When orthorhombic Rh2CrZr (space group Pmmm, #47) is calculated with DFT (PBEsol), the mean atomic volume is 15 Å³ per atom. When Ca5Bi2O2 (space group P4/mmm) is calculated with MS2, the mean atomic volume is 24 Å³ per atom. We ran SCAN+rVV10 on trigonal ordered Sn0.5Si0.5O2 (space group P312, #149) (-3% biaxial strain parallel to (0001)) and found that its harmonic average of the effective mass of holes over crystal directions is 1.069 m_e. We ran DFT (LDA) on MnFe3PtCo (space group Pmm2) (on the lattice of MnFe3PtPd) (remark: doubtful) and found that its DOS within ~0.2 eV of E_F is 1.090 states/eV per atom, its electron spin polarization in an energy window around E_F is -7.59 %, its maximum local spin moment is 2.468 μ_B, its magnetocrystalline anisotropy per atom (positive favours an easy axis over an easy plane) is 0.007 meV per atom, its magnetocrystalline anisotropy energy per unit volume (positive values favor an easy axis) is 0.094 MJ/m³ and its m_L (most magnetic element) is 0.018 μ_B. We ran GW (G0W0 from HSE06) on GeH4 (space group C2/c) and found that its calculated energy gap is 3.1 eV. When hexagonal BI3 (triiodoborane) (space group P6_3/m, #176) (at 6 GPa) is calculated with optB86b-vdW, the calculated E_g^dir is 1.961 eV. We ran HLE17 on Sr2NbIrO6 (space group Fm-3m) (remark: doubtful) and found that its average electron effective mass is 0.39 m_e. When monoclinic Cd5SnSeTe5 (space group Cm, #8) is calculated with DFT (PBEsol), the DOS within ~0.4 eV of E_F is 0.286 states/eV per atom. We ran DFT (PBEsol) on monoclinic Al3Pt7 (space group C2/m, #12) and found that its E_form is -0.8 eV/atom. When scheelite-type barium molybdate(VI) (uniaxially strained by +1.5% along [100]) is calculated with hybrid DFT (HSE06), the unit-cell parameter c is 12.73 Å, the crystallographic density D_x is 4.867 g cm⁻³, the ⟨d_NN⟩ is 1.926 Å, the minimum distance from Ba to its nearest neighbors is 2.747 Å, the maximum distance from Ba to its first-shell neighbors is 2.816 Å and the average lateral strain is -0.544 %. In experiments on unstrained BaMoO4 (I41/a), the density is 4.975 g/cm³ (298 K). In experiments on unstrained BaMoO4 (scheelite, I41/a), a = 5.62, c = 12.82 Å (X-ray diffraction). When orthorhombic Y3Ba7C2 (space group Cmmm, #65) (keeping the Ba7Y3O2 lattice) is calculated with hybrid DFT (HSE06), the DOS within ~0.4 eV of E_F is 1.305 states/eV per atom. When tetragonal CrCs2ClBr5 (space group I4mm, #107) (magnetic ordering: ferromagnetic) is calculated with WC (remark: doubtful: it includes the strain energy of another functional's geometry), the E_form is -1.3 eV/atom. When cubic Cu3V (space group Fm-3m, #225) is calculated with N12, the bulk elastic modulus is 156 GPa. When monoclinic Ta2InScO8 (space group P2, #3) is calculated with DFT (r2SCAN), the avg. NN distance at the In site (6 neighbors) is 2.168 Å. We ran PET-OMat-S (machine-learned potential) on orthorhombic NiPtFe3Mn (space group Pmm2, #25) and found that its E_form is 0.0 eV/atom. When YCuGe (space group P-6m2) is calculated with hybrid DFT (HSE06), the calculated energy gap is 0.0 eV.